Calculated properties

Co2Sb (P4/nmm) by DFT (PBEsol) -> lattice constant a 3.715 Å, cell length c 6.004 Å
NiRu3Si8 (Pm-3m) by RPBE -> mean atomic volume 15.0 Å^3/atom
InAl5P6 (P3m1), C substituting for P (site 3 of 6), 4.17% C by DFT (PBEsol) -> lattice constant a 3.875 Å, cell length c 19.13 Å, average distance from the impurity site to the 4 nearest atoms 2.018 Å, ΔV/V (per-atom volumes) -2.364 %
scheelite-type sodium rhenate(VII), (0 0 1) surface plane, 5.8 Å thick layer by DFT (r2SCAN) -> electron affinity χ 4.31 eV